compound	space group	system	theory	result
Fe5Pt2Ni4Ag	Pmm2	+1.5% shear, axes [010] and [001]	PBEsol	net magnetic moment μ 1.4 Bohr magnetons per atom
GaAl2P2Sb	P3m1	-	HSE03	calculated minimum direct energy gap 0.603 eV
ordered Ta0.25Nb0.75P	C2	-1.5% isotropic strain within the (001) plane	r²SCAN+D3(BJ)-ATM	cell volume per atom 15 Å³ per atom
ordered CdS0.5Se0.5	P3m1	-4.5% isotropic strain within the (0001) plane	Stillinger-Weber (force field)	lowest zone-centre optic mode frequency (negative when imaginary) 85.29 cm⁻¹